Calculated properties

Task: estimate the transition-state theory on r²SCAN+rVV10 with RPBE's prefactor result for a lone Zr ad-atom on Co(0001) (remark: this method missed its lab check on barriers; only a scale, as the barrier is under 3 kT).
Answer: single-path hopping rate in the most favorable direction at 400 °C 1.6e+11 s⁻¹

Q: What does ωB97X-D3(BJ) give for gaseous SiMe3(NMe2)⁺ (doublet, cation of: (dimethylamino)trimethylsilane (DMATMS))?
A: The vibrational zero-point energy is 5.265 eV.

Task: estimate the r²SCAN on r²SCAN+rVV10 geometries result for an O atom (in CO2; bonded to C, and to Si of the surface) of reacted CO2 (inserted into a surface Si-Si bond) on Si(100)-(2×1), with one H on each dimer atom (coverage 0.85 per nm²) (remark: other products may be lower).
Answer: ground-state Bader charge of O -1.40 e, O Bader charge (core-hole state, incl. hole charge) -0.82 e and screening electrons gained by the adsorbate with the core hole (Bader count, which overstates charge transfer) 0.36

Task: estimate the B3LYP-D4/C-PCM result for the third transition state in the aqueous cleavage of the Si-N bond of Si(NH2)F2-NH2 (a cluster model of silicon nitride) by water (3 further explicit waters, in pure water, associative path; at this point: 2 H transfers).
Answer: Si(central)–N(leaving) bond length 1.785 angstrom and imaginary frequency (absolute value) 737 cm⁻¹